Calculated properties

With PBE, we obtain for CeGa2Al2 (I4/mmm) a formation energy from the elements of -0.43 eV per atom.